Relaxed structures from a DFT study of the aqueous cleavage of the Si-Sb bond of SiH2(OH)-SbH2 (a cluster model of antimony-doped silicon) by HF with H3O⁺; 3 further explicit waters, its parts already together

They can include metastable forms and fragments. Learned potentials proposed many of the starting structures.

The reactants' complex (1 F, 15 H, 5 O, 1 Sb and 1 Si atoms, charge +1, singlet), relaxed in B3LYP-D4 in a continuum of water:
23
pbc="F F F"
O 1.542 0.275 1.138
Si 0.83 0.816 2.552
Sb -1.706 1.333 2.327
F 0.666 -2.413 -1.699
O 0.862 1.683 -1.103
O -0.435 -0.211 -2.336
O 1.754 -2.257 0.389
O -2.775 -0.106 -1.331
H 1.675 -1.312 0.716
H 1.053 -0.278 3.529
H 1.537 2.035 3.028
H -1.934 -0.163 1.505
H -1.412 2.161 0.848
H 0.002 -1.088 -2.087
H 1.552 2.143 -1.609
H 0.24 2.375 -0.816
H 1.366 0.797 0.315
H -1.387 -0.198 -1.933
H 0.09 0.537 -1.894
H 1.313 -2.815 1.05
H 1.158 -2.353 -0.727
H -2.687 -0.06 -0.361
H -3.304 -0.903 -1.5

The products' complex (1 F, 15 H, 5 O, 1 Sb and 1 Si atoms, charge +1, singlet), relaxed in B3LYP-D4 in a continuum of water:
23
pbc="F F F"
O -0.876 -1.352 0.56
Si 0.075 -2.356 1.434
Sb 2.326 0.23 -1.029
F -0.817 -3.624 1.918
O -1.46 1.475 -1.765
O 0.567 2.481 1.755
O -1.424 1.202 0.762
O -0.919 -1.23 -2.085
H -0.909 -1.406 -0.44
H 1.169 -2.915 0.622
H 0.49 -1.654 2.657
H 4.021 0.425 -0.817
H 2.064 1.917 -0.831
H -1.464 1.4 -0.256
H 0.667 2.325 2.708
H -1.33 0.533 -2.029
H -2.322 1.733 -2.128
H -0.018 -1.341 -2.435
H 1.375 2.117 1.352
H -0.629 1.71 1.167
H 2.11 -0.041 0.656
H -1.476 -1.845 -2.59
H -1.219 0.218 0.816

An intermediate (1 F, 15 H, 5 O, 1 Sb and 1 Si atoms, charge +1, singlet), relaxed in B3LYP-D4 in a continuum of water:
23
pbc="F F F"
O -1.852 1.056 0.043
Si -1.227 1.712 -1.438
Sb 1.2 2.631 -1.782
F -0.667 -0.033 -1.753
O 1.072 -1.48 -0.739
O -0.573 -2.898 0.748
O 1.818 0.123 1.208
O -0.726 -0.416 1.711
H -2.302 1.734 0.57
H -1.721 3.117 -1.065
H -2.054 1.564 -2.667
H 2.076 1.158 -1.667
H 1.376 2.925 -0.094
H -0.247 -3.6 1.336
H -1.348 -3.269 0.293
H 1.513 -0.911 -0.033
H 0.384 -0.863 -1.192
H 0.522 -2.157 -0.234
H -0.776 -1.375 1.424
H 2.547 -0.048 1.828
H 1.952 1.024 0.862
H -1.214 0.174 0.979
H 0.246 -0.168 1.663

An intermediate (1 F, 15 H, 5 O, 1 Sb and 1 Si atoms, charge +1, singlet), relaxed in B3LYP-D4 in a continuum of water:
23
pbc="F F F"
O -1.171 1.026 0.812
Si -1.318 2.358 1.761
Sb 3.265 0.392 -0.31
F 0.143 2.756 2.344
O 0.855 -2.069 -0.232
O -0.68 -1.588 -2.324
O -0.041 0.816 -1.496
O -0.684 -1.421 1.77
H -1.039 0.124 1.22
H -2.168 2.086 2.932
H -1.755 3.465 0.899
H 2.614 1.95 0.057
H 3.567 0.878 -1.939
H 0.267 -1.862 0.573
H -0.369 -1.863 -3.203
H 0.266 -2.004 -1.048
H 1.531 -1.296 -0.307
H -0.234 -1.432 2.633
H -1.615 -1.853 -2.273
H -0.36 -0.052 -1.906
H 0.925 0.651 -1.229
H -1.464 -1.992 1.876
H -0.537 0.931 -0.61

An intermediate (1 F, 15 H, 5 O, 1 Sb and 1 Si atoms, charge +1, singlet), relaxed in B3LYP-D4 in a continuum of water:
23
pbc="F F F"
O 1.009 -1.811 -1.701
Si 1.594 -1.07 0.257
Sb -0.771 -1.744 1.102
F 2.162 -0.391 1.74
O -0.034 2.605 0.372
O -1.95 1.245 -0.66
O -0.768 -0.16 -2.794
O 0.642 1.69 2.59
H 0.662 -2.718 -1.71
H 2.666 -2.075 0.109
H 1.713 0.177 -0.527
H -0.171 -2.261 2.626
H -0.641 -3.326 0.45
H 1.226 0.917 2.417
H 0.732 2.501 -0.222
H -0.808 2.061 -0.03
H -2.241 0.553 -0.037
H -2.741 1.774 -0.855
H -1.238 0.333 -2.085
H -1.466 -0.598 -3.305
H 0.309 -1.24 -2.134
H -0.121 1.337 3.077
H 0.235 2.201 1.322
